First-principles data

Al₈AsP₇ in R3m by r2SCAN (remark: doubtful: it includes the strain energy of another functional's geometry) → heat of formation -0.73 eV/atom
SnGeTe2 in R-3m by r2SCAN → heat of formation -0.12 eV/atom
AsSiW in P4/nmm by r2SCAN → heat of formation -0.05 eV/atom
B₂CSe in P3m1 by rev-vdW-DF2 → heat of formation 0.25 eV/atom
Pb₆S₃Se₂Te in P2/m by PBEsol → heat of formation -0.48 eV/atom
MgS in P6₃mc by SevenNet-l3i5 (machine-learned potential) → heat of formation -1.42 eV/atom [lab value: MgS (Fm-3m): formation enthalpy = -346 kJ/mol (298.15 K)]
NbO₄Sc in P4̄m2 by WC (remark: doubtful: it includes the strain energy of another functional's geometry) → heat of formation -3.05 eV/atom
Ga₂In₂N₃Sb in Pm by PBE+D3(BJ) (remark: doubtful: it includes the strain energy of another functional's geometry) → heat of formation 0.02 eV/atom
Cd2SiMoO7 in Cm by PBEsol → heat of formation -1.94 eV/atom
O₂SnZn in P4/nmm by MACE-MPA-0 (machine-learned potential) (remark: doubtful: it includes the strain energy of another functional's geometry) → heat of formation -1.31 eV/atom
As₄TiV in Pnnm by PBE → heat of formation -0.44 eV/atom
AgEu₆In in P6̄m2 by PBEsol → heat of formation -0.20 eV/atom